{"formula": "ZnK₂Po₂", "sg": "Ibam", "case": "point defect V_K⁰, supercell size: 30 atoms", "xc": "GGA-PBEsol", "calculated largest energy gap near the Fermi level [eV]": 1.285, "calculated energy of the lowest unoccupied state relative to the highest occupied state [eV]": 0.000}